Calculated properties

## ordered W0.5Mo0.5 in Imma
GGA-PBEsol results
D(E) averaged from about 0.2 eV below to about 0.2 eV above EF: 0.527 states/eV per atom

## Nb3TaLi4O12 in R3
MACE-MPA-0 (machine-learned potential) results
bulk modulus B0: 100 GPa

## TiGe2, (001) surface slab, ca. 11 Å thick, outermost titanium exchanged for niobium
GGA-PBEsol results
average nearest-neighbour interatomic distance: 2.618 Å
height difference Δz between the highest and lowest atoms: 9.056 Å
substituent–host NN distance in the slab: 2.555 Å

## SnSi7C6Ge2 in Pm, neutral Sn-on-Si antisite (site 7 of 7), 32-atom cell
r²SCAN results
maximum host-atom displacement: 0.211 Å